First-principles data

B2Si3GeP2 (space group C2); GGA-PBEsol; Vickers hardness (empirical estimate) 13.91 GPa; longitudinal speed of sound in a polycrystal 8.664 km/s; transverse speed of sound in a polycrystal 5.344 km/s; elastic Debye temperature 704.4 K
InGaAl2P2Sb2 (space group Pm); HISS+SOC; Vickers hardness (empirical estimate) 6.078 GPa; longitudinal speed of sound in a polycrystal 5.287 km/s; transverse speed of sound in a polycrystal 3.011 km/s; elastic Debye temperature 338.8 K
Ga3BP4 (space group Cm); GGA-PBEsol; Vickers hardness (empirical estimate) 9.556 GPa; longitudinal speed of sound in a polycrystal 6.698 km/s; transverse speed of sound in a polycrystal 3.965 km/s; elastic Debye temperature 501.4 K
Al2Ga2PAs2Sb (space group P1); GGA-PBEsol; Vickers hardness (empirical estimate) 5.940 GPa; longitudinal speed of sound in a polycrystal 5.253 km/s; transverse speed of sound in a polycrystal 2.996 km/s; elastic Debye temperature 346.1 K
ordered Sn0.625Si0.375 (space group P-43m); GGA-PBEsol; Vickers hardness (empirical estimate) 4.800 GPa; longitudinal speed of sound in a polycrystal 4.463 km/s; transverse speed of sound in a polycrystal 2.553 km/s; elastic Debye temperature 275.4 K
B4AsP3 (space group Cm); HISS; Vickers hardness (empirical estimate) 26.68 GPa; longitudinal speed of sound in a polycrystal 10.58 km/s; transverse speed of sound in a polycrystal 6.935 km/s; elastic Debye temperature 990.0 K
InAl2GaSb4 (space group I-4); DFT-LDA; Vickers hardness (empirical estimate) 4.416 GPa; longitudinal speed of sound in a polycrystal 4.291 km/s; transverse speed of sound in a polycrystal 2.401 km/s; elastic Debye temperature 257.0 K
Ga6PNSb4 (space group C222); GGA-PBEsol; Vickers hardness (empirical estimate) 4.319 GPa; longitudinal speed of sound in a polycrystal 4.290 km/s; transverse speed of sound in a polycrystal 2.261 km/s; elastic Debye temperature 262.7 K
GaBAl4N6 (space group Cm); GGA-PBEsol; Vickers hardness (empirical estimate) 19.82 GPa; longitudinal speed of sound in a polycrystal 10.07 km/s; transverse speed of sound in a polycrystal 5.828 km/s; elastic Debye temperature 901.2 K
Sn4Ge2Si3C3 (space group Cm); GGA-PBEsol; Vickers hardness (empirical estimate) 6.381 GPa; longitudinal speed of sound in a polycrystal 5.191 km/s; transverse speed of sound in a polycrystal 2.827 km/s; elastic Debye temperature 349.5 K